First-principles data

compound	symmetry	system	theory	result
claudetite I (As2O3)	-	conduction electrons	r2SCAN + spin-orbit coupling	maximum power factor per unit relaxation time (PF/τ) at room temperature 7.9 ×10¹⁰ W/(m K² s); maximum power factor per unit relaxation time (PF/τ) at 600 K 18 ×10¹⁰ W/(m K² s); maximum power factor per unit relaxation time (PF/τ) at 900 K 27 ×10¹⁰ W/(m K² s)
SrMgNiH4	P213	hole carriers	r2SCAN + spin-orbit coupling	maximum power factor per unit relaxation time (PF/τ) at room temperature 25 ×10¹⁰ W/(m K² s); maximum power factor per unit relaxation time (PF/τ) at 600 K 29 ×10¹⁰ W/(m K² s); maximum power factor per unit relaxation time (PF/τ) at 900 K 29 ×10¹⁰ W/(m K² s)
beta-TeO2	Pbca	hole carriers	r2SCAN + spin-orbit coupling	maximum power factor divided by relaxation time at room temperature with a Seebeck coefficient magnitude of at least 100 μV/K 8.6 ×10¹⁰ W/(m K² s)
SrO3	Aea2	conduction electrons	r2SCAN + spin-orbit coupling	maximum power factor per unit relaxation time (PF/τ) at room temperature 4.8 ×10¹⁰ W/(m K² s); maximum power factor per unit relaxation time (PF/τ) at 600 K 15 ×10¹⁰ W/(m K² s); maximum power factor per unit relaxation time (PF/τ) at 900 K 30 ×10¹⁰ W/(m K² s)